Computed values

| crystal | system | method | remark | E$_B$(Mo 3d5/2) (E$_F$ = 0, calibrated to one experimental line) [eV] | Mo 3d5/2 binding energy shift relative to the substrate peak [eV] |
|---|---|---|---|---|---|
| clean Mo(110) | surface Mo atom (bonded to 10 Mo, and to 2 C of the adsorbate; 0.1 Å above the adsorbate-free surface's top heavy atom; one of 2 alike) beside intact adsorbed hexafluoroacetylacetone (enol), adsorbed at an areal density of 0.89/nm² | PBEsol ΔSCF on r2SCAN+rVV10 geometries | its lab check passed, but had no case like this | 227.64 | -0.26 |